DFT results

formula, symmetry, case, functional, V/N [A^3/atom]
monoclinic holmium chromium oxide Ho2CrO6, P21/m, spin polarization neglected, DFT (r2SCAN), 13.1